Calculated properties

Formula  Symmetry  System  Theory  Result
CrMoW₃N₅  P3m1  -  SevenNet-l3i5 (machine-learned potential)  wavenumber of the lowest-lying optical phonon at the Brillouin zone centre (negative if imaginary) 22.91 1/cm
α-tungsten disilicide  -  (100) biaxial strain, ε∥ = -2.25%, ε⊥ = 0  PET-OMat-S (machine-learned potential)  wavenumber of the lowest-lying optical phonon at the Brillouin zone centre (negative if imaginary) 274.0 1/cm
Li₃Mg  P6₃/mmc  -  PBE  wavenumber of the lowest-lying optical phonon at the Brillouin zone centre (negative if imaginary) 65.79 1/cm
NaTlCl₂  R3̄m  -  PET-OMAD-S (machine-learned potential)  wavenumber of the lowest-lying optical phonon at the Brillouin zone centre (negative if imaginary) 57.37 1/cm
GaIn₂PAs₂  P3m1  -  PBE  wavenumber of the lowest-lying optical phonon at the Brillouin zone centre (negative if imaginary) 30.44 1/cm
GaScYN₃  P3m1  (0001) in-plane biaxial strain of -3.6%  PBEsol  wavenumber of the lowest-lying optical phonon at the Brillouin zone centre (negative if imaginary) 104.7 1/cm; ⟨ε∞⟩ 10.26; directionally averaged long-wavelength refractive index 3.203
MoNbS₄  P6̄m2  (0001) in-plane biaxial strain of +3%  LDA  wavenumber of the lowest-lying optical phonon at the Brillouin zone centre (negative if imaginary) 26.10 1/cm
hexagonal cadmium selenide  -  uniaxially strained by +3% along [0001]  r2SCAN  wavenumber of the lowest-lying optical phonon at the Brillouin zone centre (negative if imaginary) 32.55 1/cm
NbHfO₄  Pc  -  MACE-MPA-0 (machine-learned potential)  wavenumber of the lowest-lying optical phonon at the Brillouin zone centre (negative if imaginary) 88.06 1/cm
In₂TaScAs₂  F222  -  PET-OMAD-S (machine-learned potential)  wavenumber of the lowest-lying optical phonon at the Brillouin zone centre (negative if imaginary) 54.52 1/cm
InBAl₂Sb₄  Pm  -  PET-OMat-S+D3(BJ) (machine-learned potential)  wavenumber of the lowest-lying optical phonon at the Brillouin zone centre (negative if imaginary) 40.01 1/cm
B₃V₃N₈  P6̄  -  PET-OMAD-S (machine-learned potential)  wavenumber of the lowest-lying optical phonon at the Brillouin zone centre (negative if imaginary) 133.0 1/cm
cubic Sn₃Y  -  -  CHGNet 0.3.0 (machine-learned potential)  wavenumber of the lowest-lying optical phonon at the Brillouin zone centre (negative if imaginary) -33.95 1/cm
InAuCu₂  F4̄3m  at 8 GPa  SevenNet-l3i5 (machine-learned potential)  wavenumber of the lowest-lying optical phonon at the Brillouin zone centre (negative if imaginary) 94.72 1/cm
cubic cadmium telluride  -  (001) in-plane biaxial strain of -0.75%  LDA  wavenumber of the lowest-lying optical phonon at the Brillouin zone centre (negative if imaginary) 152.0 1/cm
AlOs₂Ta  Fm3̄m  -  PBEsol  wavenumber of the lowest-lying optical phonon at the Brillouin zone centre (negative if imaginary) 163.4 1/cm